one-shot HSE06 on r2SCAN+rVV10 orbitals and geometries predicts that a free-standing (100) slab of monoclinic (P21/c) ZrO2 with 6 cation layers (ε∥ = +1.5% (biaxial), no surface passivation) (remark: this method missed its lab check; the k-mesh can miss a band edge) has an ionisation energy (from the bulk band edge, mean of both faces) of 8.56 eV.
r2SCAN+rVV10 predicts that a substrate-free Hf0.5Zr0.5O2 film 3 cation layers thick, cut parallel to the (011) plane of the non-polar Pbcn crystal (indices in the a, b, c = 4.9, 5.7, 5.2 Å setting, Hf/Zr alternating plane by plane, adsorbate-free) (remark: the same calculation in HSE06 missed its lab check; it may have no barrier to the lower form; only metastable; the k-mesh can miss a band edge) has an ionisation energy (from the bulk band edge, face with the higher vacuum level) of 7.13 eV and an ionisation energy (from the bulk band edge, face with the lower vacuum level) of 6.70 eV.
one-shot HSE06 on r2SCAN+rVV10 orbitals and geometries gives a free-standing (100) film of 12 cation layers cut from monoclinic (P21/c) HfO2 (bare) (remark: not checked against measurements; the k-mesh can miss a band edge) an ionisation energy (mean of both faces) of 8.29 eV, an electron affinity (mean of both faces) of 2.90 eV and a calculated band gap (counting any surface states) of 5.39 eV.
one-shot HSE06 on r2SCAN+rVV10 orbitals and geometries predicts that the 3-cation-layer free-standing (10-10) slab of hexagonal wurtzite GaN (P63mc) (clean surface) (remark: this method missed its lab check; the k-mesh can miss a band edge) has an ionisation energy (from the bulk band edge, mean of both faces) of 6.67 eV.
one-shot HSE06 on r2SCAN+rVV10 orbitals and geometries predicts that an unsupported (100) thin film of brookite-phase TiO2 with 6 cation layers (1 adsorbed HCl per face per 28 Å² surface unit cell, indices based on a 9.2 × 5.4 × 5.1 Å unit cell) (remark: not checked against measurements; sensitive to the arrangement of H; the k-mesh can miss a band edge) has an ionisation energy (mean of both faces) of 9.14 eV.
r2SCAN+rVV10 gives a free-standing rutile (P42/mnm) SnO2(001) slab with 5 cation layers (clean surface) (remark: not checked against measurements; the k-mesh can miss a band edge) an ionisation energy (mean of both faces) of 6.70 eV, an electron affinity (mean of both faces) of 5.58 eV and a calculated band gap (counting any surface states) of 1.12 eV.
one-shot HSE06 on r2SCAN+rVV10 orbitals and geometries predicts that a free-standing (101) slab of tetragonal (P42/nmc) HfO2 with 6 cation layers (indexed on a 3.6 × 3.6 × 5.2 Å cell, 1×2 cell, bare, doped with 1 Si for Hf per 89 Å² cell, dopants in the outermost cation layer) (remark: not checked against measurements; the doped film is only metastable; the k-mesh can miss a band edge) has an ionisation energy (face near the dopants) of 7.91 eV, an ionisation energy (far face) of 7.29 eV, an electron affinity (face near the dopants) of 2.45 eV, an electron affinity (far face) of 1.83 eV and a calculated band gap (counting any surface states) of 5.45 eV.